First-principles data

We ran r2SCAN meta-GGA on Mo replacing Nb (Mo_Nb) (6-fold site) in CsSr2Nb3O10 [P4/mmm] (1 in 6) (remark: doubtful) and found that its net spin moment of the cell is 0.375 μB and its largest spin moment on one atom is 0.135 μB.

When a neutral native O interstitial (O_i) in LuPb2SbO6 [C2/m] (30-atom cell) is calculated with r2SCAN+rVV10 (remark: doubtful: the cell's symmetry or starting geometry may have kept it from a lower structure), the net spin moment of the cell is 2 μB and the largest spin moment on one atom is 1.095 μB.

We ran r2SCAN meta-GGA on Ge replacing Te (Ge_Te) in wurtzite MgTe (1 in 18) and found that its net spin moment of the cell is 2 μB and its largest spin moment on one atom is 0.704 μB.

When I replacing Se (I_Se) (site 1 of 2) in Cu3PS2Se2 [Pmn2_1] (1 in 8) is calculated with DFT-LDA (remark: doubtful), the net spin moment of the cell is 0.413 μB and the largest spin moment on one atom is 0.064 μB.

We ran r2SCAN+D3(BJ)-ATM on Sr replacing K (Sr_K) (10-fold site) in K3PdH5 [P4/mbm] (1 in 12) (remark: doubtful: the moment doesn't fit the electron count, so bands are partly filled on this k-mesh) and found that its net spin moment of the cell is 0.524 μB and its largest spin moment on one atom is 0.024 μB.

We ran DFT (PBEsol) on a neutral Sb vacancy (10-fold site) in RbK3Au2Sb2 [Pm] (32-atom cell) (remark: doubtful: the moment doesn't fit the electron count, so bands are partly filled on this k-mesh) and found that its net spin moment of the cell is 0.750 μB and its largest spin moment on one atom is 0.033 μB.

We ran DFT (PBEsol) on Ag replacing Al (Ag_Al) in ZnAl2O4 spinel [Fd-3m] (6.25% Ag) and found that its net spin moment of the cell is 2 μB and its largest spin moment on one atom is 0.730 μB.

We ran DFT (PBEsol) on Bi replacing Pt (Bi_Pt) in L12 Fe3Pt (1 in 8) (remark: doubtful) and found that its net spin moment of the cell is 62.58 μB.

When As replacing Se (As_Se) in Hf2PtS5Se [P3m1] (1 in 4) is calculated with r2SCAN+D3(BJ) (remark: doubtful: the moment doesn't fit the electron count, so bands are partly filled on this k-mesh), the net spin moment of the cell is 0.752 μB and the largest spin moment on one atom is 0.148 μB.

We ran DFT (PBEsol) on Pb replacing Sc (Pb_Sc) in thortveitite-type Sc2Ge2O7 [C2/m] (25% Pb) (remark: doubtful) and found that its net spin moment of the cell is 0.241 μB and its largest spin moment on one atom is 0.047 μB.

When neutral interstitial F (F_i) in CoPbO6At [P312] (27-atom cell) is calculated with DFT (PBEsol), the net spin moment of the cell is 1.072 μB and the largest spin moment on one atom is 0.257 μB.

We ran r2SCAN meta-GGA on Cd replacing In (Cd_In) in InAsS4 [I-4] (1 in 5) (remark: doubtful: the moment doesn't fit the electron count, so bands are partly filled on this k-mesh) and found that its net spin moment of the cell is 0.702 μB and its largest spin moment on one atom is 0.062 μB.

We ran v2-sregTM on Zr replacing Cd (Zr_Cd) in wurtzite CdTe (1 in 18) (remark: doubtful: the moment doesn't fit the electron count, so bands are partly filled on this k-mesh) and found that its net spin moment of the cell is 1.758 μB and its largest spin moment on one atom is 0.998 μB.

We ran r2SCAN meta-GGA on Hf substituting for V in VSe [Cmcm] (1 in 16) and found that its net spin moment of the cell is 1 μB and its largest spin moment on one atom is 2.540 μB.

We ran DFT (PBEsol) on P replacing Se (P_Se) (site 3 of 4) in a sheet of VPtSe4 (6.25% P) (remark: doubtful: the moment doesn't fit the electron count, so bands are partly filled on this k-mesh) and found that its net spin moment of the cell is 2.5 μB and its largest spin moment on one atom is 0.726 μB.

We ran r2SCAN meta-GGA on In replacing Zn (In_Zn) (site 3 of 3) in Zn3S2Se [Cmc2_1] (8.33% In) (remark: doubtful) and found that its net spin moment of the cell is 0.331 μB and its largest spin moment on one atom is 0.089 μB.

When Sn replacing Fe (Sn_Fe) (site 1 of 2) in FeCl3 [P1] (1 in 8) is calculated with vdW-DF-C09, the net spin moment of the cell is 4 μB and the largest spin moment on one atom is 3.614 μB.

We ran PBEsol+SOC on Gd replacing Nb (Gd_Nb) (site 2 of 2) in triclinic BiNbO4 (1 in 4) and found that its net spin moment of the cell is 6.954 μB, its largest spin moment on one atom is 6.733 μB and its largest orbital moment on one atom, in size is 0.014 μB.

We ran DFT (PBEsol) on S substituting for Te (site 3 of 3) in Ba2MnTe3 [Pnma] (1 in 24) (remark: not the ground state) and found that its net spin moment of the cell is 40 μB and its largest spin moment on one atom is 4.214 μB.

When a neutral Cd vacancy (next to 2 Se and 2 Te) in Mg2Cd2SeTe3 [Pmm2] (32-atom cell) is calculated with BLYP+D3(BJ), the net spin moment of the cell is 0.000 μB and the largest spin moment on one atom is 0.000 μB.

When a neutral Ta-site vacancy (V_Ta) in CaTa2O6 [C2/m] (36-atom cell) is calculated with r2SCAN meta-GGA, the net spin moment of the cell is 1 μB and the largest spin moment on one atom is 0.488 μB.

We ran DFT (PBEsol) on Mg3Nb2O7F [P1] (close pair) and found that its net spin moment of the cell is 2 μB and its largest spin moment on one atom is 0.386 μB.

When P replacing O (P_O) in O1-NiO2 (1 in 18) is calculated with rVV10, the net spin moment of the cell is 0.925 μB and the largest spin moment on one atom is 0.214 μB.

We ran DFT (PBEsol) on a neutral In-site vacancy (V_In) in ordered Sc0.25In0.25Al0.5N [P3m1] (32-atom cell) and found that its net spin moment of the cell is 2.996 μB and its largest spin moment on one atom is 0.488 μB.